When a neutral Cs vacancy in CsAgF3 in Cmmm (30-atom cell) is calculated with rVV10, the density of states N(E) averaged over approximately EF ± 0.4 eV is 0.247 states/eV per atom.